| crystal | symmetry | case | observed | method | remark | result |
|---|---|---|---|---|---|---|
| double perovskite Sr₂AlTaO₆ | - | - | a = 7.791 Å (double perovskite) | r²SCAN | - | cell parameter a 7.787 angstrom; calculated density 6.741 g/cm³; nearest-neighbor distance averaged over all atoms 2.088 angstrom; shortest bond length from O to its first coordination sphere 1.913 angstrom; maximum distance from O to its first-shell neighbors 1.980 angstrom |
| BeCd2S2Se | Imm2 | - | - | PBEsol+D3(BJ) | - | hole effective mass (harmonic mean over directions) 0.321 m_e |
| Ba2CaS3 | Immm | - | - | PET-OMAD-S (machine-learned potential) | - | ΔE_f -2.09 eV per atom |
| orthorhombic Rb₂Na₂Mg₃ZnAs₄ | Fmm2, #42 | - | - | mBJ | - | CBM effective mass 0.24 m_e |
| orthorhombic WNbFe | Imma, #74 | - | - | DFT-LDA | - | theoretical band gap E_g 0.00 eV |
| tetragonal CaCu₅Si | P4/mmm, #123 | - | - | GGA-PBEsol | - | mean atomic volume 14.6 Å³ per atom |
| rhombohedral In₃GaAlSb₅ | R3m, #160 | +1.5% shear strain between [0001] and [1-100] | - | r²SCAN | - | nearest-neighbor distance averaged over all atoms 2.731 angstrom; shortest bond length from Sb to its first coordination sphere 2.658 angstrom; maximum distance from Sb to its first-shell neighbors 2.841 angstrom |
| Hf3Ru | Immm | - | - | PBEsol+DMFT | - | largest lasting magnetic moment of any d shell in the paramagnetic regime 0.047 Bohr magnetons; maximum equal-time d-shell moment 1.474 Bohr magnetons; quasiparticle mass renormalization 1.016 |
| monoclinic CsI₂ | C2/m, #12 | +1% biaxial strain in the (100) plane | - | GGA-PBEsol | without LO-TO splitting | highest-frequency Γ mode without LO–TO splitting 159 1/cm |
| hexagonal Y₂LaSi₆ | P6/mmm, #191 | on the lattice of Ca2LaSi6 | - | OFR2 | doubtful | near-Fermi-level density of states (DOS, window half-width ≈ 0.2 eV) 0.550 states/eV per atom |
| chalcopyrite BeSiAs₂ | I-42d, #122 | - | - | DD-r2SCANH | - | theoretical direct band gap 1.756 eV |
| tetragonal Pt₃Pd | I4/mmm, #139 | - | - | r2SCAN+SOC | - | near-Fermi-level density of states (DOS, window half-width ≈ 0.2 eV) 1.601 states/eV per atom; average v_F 2.891 10⁵ m/s |
| monoclinic K₆Ag₂IBr₃ | C2, #5 | - | - | r²SCAN | - | theoretical band gap E_g 2.29 eV |
| cubic V₂MoCr | Fm-3m, #225 | - | - | r²SCAN | - | near-Fermi-level density of states (DOS, window half-width ≈ 0.2 eV) 0.849 states/eV per atom; average v_F 5.066 10⁵ m/s |
| trigonal K₂GeSnBi₂ | P3m1, #156 | - | - | GGA-PBEsol | - | Hill shear modulus 12.50 GPa; Young's modulus (Voigt–Reuss–Hill average) 31.67 GPa; stiffness matrix element C11 43.79 GPa; stiffness matrix element C12 17.06 GPa; stiffness matrix element C13 13.61 GPa; stiffness matrix element C33 31.13 GPa |
| monoclinic FeNi₂Se₄ | C2/m, #12 | - | - | GGA-PBEsol | doubtful: it relaxed to a cell whose proportions differ from the given one's by over 8% | lowest ω_opt(Γ) (< 0 if imaginary) 65.97 1/cm |